formula & symmetry & system & measured & theory & work function [eV] \\
\hline
Fe5Sn2B & #140 & (2 1 1) surface plane & - & DFT (r2SCAN) & 4.21 \\
Co2GeAs & #14 & (1 0 0) surface plane, ISPIN = 1 & - & DFT (r2SCAN) & 4.83 \\
Sc8TiN6 & #148 & (2-1-16) surface plane & - & DFT (r2SCAN) & 2.58 \\
Pd5TlP & #123 & (1 1 2) surface plane & - & DFT (r2SCAN) & 4.68 \\
Nb5Al & #65 & (1 0 0) surface plane & - & DFT (r2SCAN) & 4.64 \\
Nb4Cr2Si5 & #72 & (0 1 0) surface plane, ISPIN = 1 & - & DFT (PBEsol) & 4.29 \\
Nb3Sb2Te5 & #217 & (1 0 0) surface plane & - & DFT (r2SCAN) & 4.79 \\
Fe3Ni & P63/mmc & (21-30) surface & - & DFT (r2SCAN) & 4.08 \\
C15 ZrFe2 & #227 & (3 3 1) surface plane & - & DFT (r2SCAN) & 3.60 \\
AuPb4 & #68 & (0 1 0) surface plane & - & DFT (r2SCAN) & 3.66 \\
Sc4ZrO & #15 & (3 0 1) surface plane & - & DFT (r2SCAN) & 3.14 \\
AlB2-type ScB2 & - & (0001) surface plane & ScB2 (P6/mmm): work function 2.9 eV (Richardson constant 4.6, thermionic emission) & DFT (r2SCAN) & 3.26 \\
Sc2InO & Cmcm & (001) surface & - & DFT (r2SCAN) & 3.22 \\
TaNb2B2 & #127 & (2 0 1) surface plane & - & DFT (r2SCAN) & 4.31 \\
Li7In2 & P-3m1 & (01-11) surface & - & DFT (r2SCAN) & 2.97 \\
ScGe2 & #63 & (1 0 1) surface plane & - & DFT (r2SCAN) & 4.03 \\